orthorhombic Ta3WB4 (001) in Amm2 was studied in RPBE, where its DFT-RPBE adsorption energy E_ads of H equals -0.10 eV, its RPBE-calculated adsorption energy E_ads for OH equals -0.37 eV and its RPBE adsorption energy of H relative to that of OH equals 0.28 eV.
Within RPBE, the (112) surface of Hf2Pd5Au in P4/mmm is found to have a DFT-RPBE adsorption energy E_ads of H of -0.18 eV, a RPBE-calculated adsorption energy E_ads for CO of -0.86 eV and a RPBE adsorption energy of H relative to that of CO of 0.68 eV.
tetragonal ScPt3B (001) in P4mm was studied in RPBE, where its DFT-RPBE adsorption energy E_ads of H equals -0.06 eV, its RPBE-calculated adsorption energy E_ads for CH3 equals 1.01 eV and its RPBE adsorption energy of H relative to that of CH3 equals -1.07 eV.
tetragonal ThRh2P2 (112) in P4/nmm was studied in RPBE, where its DFT-RPBE adsorption energy E_ads of H equals -0.15 eV, its RPBE-calculated adsorption energy E_ads for CH3 equals 0.63 eV and its RPBE adsorption energy of H relative to that of CH3 equals -0.78 eV.
cubic TmNi4In (100) in F-43m was studied in RPBE, where its DFT-RPBE adsorption energy E_ads of H equals -0.49 eV, its DFT-RPBE adsorption energy E_ads of N equals -0.09 eV and its RPBE adsorption energy of H relative to that of N equals -0.40 eV.
Within RPBE, the (210) surface of Ru2P in Pnma is found to have a DFT-RPBE adsorption energy E_ads of H of -0.52 eV, a DFT-RPBE adsorption energy E_ads of S of -1.91 eV and a RPBE adsorption energy of H relative to that of S of 1.39 eV.
trigonal TiNbPt8 (0001) in P-3m1 was studied in RPBE, where its DFT-RPBE adsorption energy E_ads of H equals -0.27 eV, its RPBE-calculated adsorption energy E_ads for OH equals 1.09 eV and its RPBE adsorption energy of H relative to that of OH equals -1.35 eV.
Within RPBE, cubic ScCu4In (111) in F-43m is found to have a DFT-RPBE adsorption energy E_ads of H of -0.34 eV, a RPBE-calculated adsorption energy E_ads for CH3 of 1.04 eV and a RPBE adsorption energy of H relative to that of CH3 of -1.38 eV.
The (112) surface of La2Pt2InSnGe2 in Pmmn was studied in RPBE, where its DFT-RPBE adsorption energy E_ads of H equals -0.11 eV, its RPBE-calculated adsorption energy E_ads for CH3 equals 0.75 eV and its RPBE adsorption energy of H relative to that of CH3 equals -0.87 eV.
The (001) surface of EuNi2Sb2 in I4/mmm was studied in RPBE, where its DFT-RPBE adsorption energy E_ads of H equals 0.06 eV.
Within RPBE, rhombohedral UAs (0001) in R-3m is found to have a DFT-RPBE adsorption energy E_ads of H of -0.97 eV, a RPBE-calculated adsorption energy E_ads for CO of -2.48 eV and a RPBE adsorption energy of H relative to that of CO of 1.51 eV.
tetragonal MgHfPd (001) in P4/nmm was studied in RPBE, where its DFT-RPBE adsorption energy E_ads of H equals -0.06 eV, its RPBE-calculated adsorption energy E_ads for CO equals -0.49 eV and its RPBE adsorption energy of H relative to that of CO equals 0.43 eV.
Within RPBE, orthorhombic ThPd2 (010) in Cmcm is found to have a DFT-RPBE adsorption energy E_ads of H of -0.23 eV, a RPBE-calculated adsorption energy E_ads for CO of -0.97 eV and a RPBE adsorption energy of H relative to that of CO of 0.74 eV.
orthorhombic Np3Ge5Si2 (010) in Cmmm was studied in RPBE, where its DFT-RPBE adsorption energy E_ads of H equals -0.15 eV, its RPBE-calculated adsorption energy E_ads for CO equals -1.10 eV and its RPBE adsorption energy of H relative to that of CO equals 0.95 eV.
Within RPBE, hexagonal Ni4SiP (10-11) in P-6 is found to have a DFT-RPBE adsorption energy E_ads of H of -0.62 eV.
marcasite-type FeP2 (101) in Pnnm was studied in RPBE, where its DFT-RPBE adsorption energy E_ads of H equals -0.25 eV.